{"compound": "H-terminated Si(100)-(2×1) (one H per dimer atom) after addition of 2.5 HF per nm²", "system": "recoil ejection of F from the surface, kick along the outward normal to the F atom, which has 1 F-Si bond to the surface and is outermost, 1.18 nm² cell at 0 K, one trajectory after a recoil of 5.077 eV, the departing fragment being the kicked atoms with any ligands that hung on them, less any that have broken away", "method": "r2SCAN molecular dynamics", "remark": "may be off, as the trajectory didn't conserve energy well", "maximum force holding the departing fragment back [eV/Å]": 4.32, "elevation gain of the outgoing fragment where the pull-back force peaks [Å]": 1.45}
{"compound": "a-InGaZnO₄ with OH (reconstructed) + 3.4 HF nm⁻²", "system": "recoil ejection of Zn from the surface, kick along the outward normal to the Zn atom, which has 3 Zn-O and 1 Zn-F bonds to the surface and lies 1.29 Å below the highest atom, 1.16 nm² cell at 0 K, one trajectory after a recoil of 10.38 eV, the departing fragment being the kicked atoms with any ligands that hung on them, less any that have broken away", "method": "r2SCAN molecular dynamics", "remark": "may be off, as the trajectory didn't conserve energy well; a learned potential made the glass", "maximum force holding the departing fragment back [eV/Å]": 5.66, "elevation gain of the outgoing fragment where the pull-back force peaks [Å]": 2.49}
{"compound": "clean Mo(110) surface after addition of 14.3 H/nm²", "system": "recoil ejection of MoH from the surface, single trajectory, E_recoil = 8.426 eV, whole-group kick of MoH (shared ligands counted) outward along the normal, 10 Mo-Mo + 2 Mo-H + 2 H-Mo anchoring bonds, Mo depth 1.08 Å below the highest atom, 0.84 nm² cell at 0 K, departing fragment = kicked atoms + attached ligands − anything broken off", "method": "r2SCAN molecular dynamics", "maximum force holding the departing fragment back [eV/Å]": 3.37, "elevation gain of the outgoing fragment where the pull-back force peaks [Å]": 0.56}
{"compound": "fluorinated bixbyite In2O3(111), with 10.1 F per nm²", "system": "recoil ejection of InF from the surface, kick along the outward normal to the group InF as a whole with ligands that it shared with its neighbours, which has 2 In-O, 3 In-F and 1 F-In bonds to the surface and whose In lies 1.32 Å below the highest atom, 1.78 nm² cell at 0 K, one trajectory after a recoil of 11.77 eV, the departing fragment being the kicked atoms with any ligands that hung on them, less any that have broken away", "method": "r2SCAN molecular dynamics", "maximum force holding the departing fragment back [eV/Å]": 3.66, "elevation gain of the outgoing fragment where the pull-back force peaks [Å]": 0.57}
{"compound": "(1̄11) surface of monoclinic HfO₂, originally clean, then dosed with 3.1 HCl per nm²", "system": "recoil ejection of HfCl from the surface, centre-of-mass kick of 25.35 eV on HfCl along the outward normal, anchored by 5 Hf-O bonds, Hf 2.47 Å under the highest atom, 1.31 nm² cell, 0 K, one trajectory, fragment defined as the kicked atoms plus attached ligands, excluding any that came off", "method": "r2SCAN molecular dynamics", "maximum force holding the departing fragment back [eV/Å]": 7.39, "elevation gain of the outgoing fragment where the pull-back force peaks [Å]": 2.04}